First-principles data

* NiF4 [C2/m]: r²SCAN+U+rVV10 shifted to the HSE06 gap photon energy at which the direct absorption coefficient reaches 1 μm⁻¹ 5.54 eV, calculated absorption onset relative to the band gap 0.25 eV, photon energy at which the direct absorption coefficient reaches 10 μm⁻¹ 5.91 eV, coefficient of direct absorption for 589 nm light 0.00 per μm, theoretical maximum power conversion efficiency of a 0.5 μm thick solar cell from direct absorption 0.0 %
* lithium magnesium aluminum fluoride (LiMgAlF6) [P321]: r²SCAN shifted to the HSE06 gap photon energy at which the direct absorption coefficient reaches 1 μm⁻¹ 10.47 eV, calculated absorption onset relative to the band gap 0.09 eV, photon energy at which the direct absorption coefficient reaches 10 μm⁻¹ 10.92 eV, coefficient of direct absorption for 589 nm light 0.00 per μm, theoretical maximum power conversion efficiency of a 0.5 μm thick solar cell from direct absorption 0.0 %
* scandium tantalum oxide (Sc3TaO7) [Cmcm]: r²SCAN shifted to the HSE06 gap photon energy at which the direct absorption coefficient reaches 1 μm⁻¹ 5.17 eV, calculated absorption onset relative to the band gap 0.44 eV, photon energy at which the direct absorption coefficient reaches 10 μm⁻¹ 5.44 eV, coefficient of direct absorption for 589 nm light 0.00 per μm, theoretical maximum power conversion efficiency of a 0.5 μm thick solar cell from direct absorption 0.0 %
* Cd(BH4)2 [P42nm]: r²SCAN shifted to the HSE06 gap photon energy at which the direct absorption coefficient reaches 1 μm⁻¹ 5.19 eV, calculated absorption onset relative to the band gap 0.03 eV, photon energy at which the direct absorption coefficient reaches 10 μm⁻¹ 5.62 eV, coefficient of direct absorption for 589 nm light 0.00 per μm, theoretical maximum power conversion efficiency of a 0.5 μm thick solar cell from direct absorption 0.0 %
* SrPbZn2F8 [I-4]: r²SCAN shifted to the HSE06 gap photon energy at which the direct absorption coefficient reaches 1 μm⁻¹ 6.56 eV, calculated absorption onset relative to the band gap 0.01 eV, photon energy at which the direct absorption coefficient reaches 10 μm⁻¹ 6.69 eV, coefficient of direct absorption for 589 nm light 0.00 per μm, theoretical maximum power conversion efficiency of a 0.5 μm thick solar cell from direct absorption 0.0 %
* bismuth niobium oxide (Bi4Nb2O11) [P-1]: r²SCAN shifted to the HSE06 gap photon energy at which the direct absorption coefficient reaches 1 μm⁻¹ 3.61 eV, calculated absorption onset relative to the band gap 0.13 eV, photon energy at which the direct absorption coefficient reaches 10 μm⁻¹ 4.24 eV, coefficient of direct absorption for 589 nm light 0.00 per μm, theoretical maximum power conversion efficiency of a 0.5 μm thick solar cell from direct absorption 0.8 %
* Na3AlH6 [P21/c]: r²SCAN shifted to the HSE06 gap photon energy at which the direct absorption coefficient reaches 1 μm⁻¹ 5.07 eV, calculated absorption onset relative to the band gap 1.06 eV, photon energy at which the direct absorption coefficient reaches 10 μm⁻¹ 5.66 eV, coefficient of direct absorption for 589 nm light 0.00 per μm, theoretical maximum power conversion efficiency of a 0.5 μm thick solar cell from direct absorption 0.0 %
* K2CaCr2O8·2H2O [P-1]: r²SCAN shifted to the HSE06 gap photon energy at which the direct absorption coefficient reaches 1 μm⁻¹ 4.55 eV, calculated absorption onset relative to the band gap 0.05 eV, photon energy at which the direct absorption coefficient reaches 10 μm⁻¹ 4.61 eV, coefficient of direct absorption for 589 nm light 0.00 per μm, theoretical maximum power conversion efficiency of a 0.5 μm thick solar cell from direct absorption 0.0 %
* Y2ZnTiO6 [P21/c]: r²SCAN shifted to the HSE06 gap photon energy at which the direct absorption coefficient reaches 1 μm⁻¹ 4.87 eV, calculated absorption onset relative to the band gap 0.05 eV, photon energy at which the direct absorption coefficient reaches 10 μm⁻¹ 5.09 eV, coefficient of direct absorption for 589 nm light 0.00 per μm, theoretical maximum power conversion efficiency of a 0.5 μm thick solar cell from direct absorption 0.0 %
* cesium lead yttrium oxide (CsPbYO3) [P21/m]: r²SCAN+rVV10 shifted to the HSE06 gap photon energy at which the direct absorption coefficient reaches 1 μm⁻¹ 4.07 eV, calculated absorption onset relative to the band gap 0.34 eV, photon energy at which the direct absorption coefficient reaches 10 μm⁻¹ 4.48 eV, coefficient of direct absorption for 589 nm light 0.00 per μm, theoretical maximum power conversion efficiency of a 0.5 μm thick solar cell from direct absorption 0.0 %
* C11H10O2 [P-1]: r²SCAN+rVV10 shifted to the HSE06 gap photon energy at which the direct absorption coefficient reaches 1 μm⁻¹ 3.53 eV, calculated absorption onset relative to the band gap 0.03 eV, photon energy at which the direct absorption coefficient reaches 10 μm⁻¹ 3.57 eV, coefficient of direct absorption for 589 nm light 0.00 per μm, theoretical maximum power conversion efficiency of a 0.5 μm thick solar cell from direct absorption 1.1 %
* C12H20BPSi [P21]: r²SCAN+rVV10 shifted to the HSE06 gap photon energy at which the direct absorption coefficient reaches 1 μm⁻¹ 5.19 eV, calculated absorption onset relative to the band gap 0.00 eV, photon energy at which the direct absorption coefficient reaches 10 μm⁻¹ 5.41 eV, coefficient of direct absorption for 589 nm light 0.00 per μm, theoretical maximum power conversion efficiency of a 0.5 μm thick solar cell from direct absorption 0.0 %